A neutral N$_\text{i}$ center in Ni$_8$Ca (space group I4/mmm) (cell size N$_{atoms}$ = 27) was studied in r²SCAN, where its largest displacement magnitude among host-lattice atoms equals 0.182 Å.
A Si$_\text{Ga}$ center in GaTi$_2$ (space group I4/mmm) (1 in every 9 substituted) was studied in GGA-PBEsol, where its density of states N(E) averaged over approximately E$_F$ ± 0.4 eV equals 0.909 states/eV per atom.